DFT results

interstitial H near the interface of SiO₂ on Si₀.₇₅Ge₀.₂₅(001) strained to Si, site in a-SiO₂ at 0.9 Å from interface no. 2, bound to 1 O in the +1 state and to 1 Si in the -1 state by DFT-HSE06 (remark: one site in one model; its rebonding leaves an atom further out short of a bond) → net spin moment (charge state 0) 1 μB, length of the H atom's shortest bond, to Si (charge state 0) 1.476 Å, intrinsic atomic orbital (IAO) charge of the H atom (charge state 0) -0.19 e, largest Hirshfeld spin of one atom, on Si (charge state 0) 0.46 μB
B on C's site near the interface of SiO2 on the polar faces of 4H-SiC, 1.3 Å into the 4H-SiC from interface 1, the Si face, (0001), of 4H-SiC against SiO2, at a site bonded to 4 Si by DFT-HSE06 (remark: one site in one model) → net spin moment (charge state 0) 1 μB, length of the B atom's shortest bond, to Si (charge state 0) 1.963 Å, intrinsic atomic orbital (IAO) charge of the B atom (charge state 0) -1.01 e, largest Hirshfeld spin of one atom, on B (charge state 0) 0.26 μB
O vacancy with added 2 H near the interface of La-doped HfO2/SiO2 on Si(001), 0.2 Å into amorphous HfO₂ from interface 2, the first SiO₂/HfO₂ interface by DFT-HSE06 (remark: one site in one model; the passivant doesn't stay bonded at the defect; its depth differs with its charge) → net spin moment (charge state +3) 1 μB, largest Hirshfeld spin of one atom, on La (charge state +3) 0.43 μB